Calculated properties

compound & symmetry & functional & minimum optical phonon frequency ω_min at the Γ point (imaginary modes negative) [cm-1] \\
\hline
RbBr2 & C2/m & HSE & 19.66 \\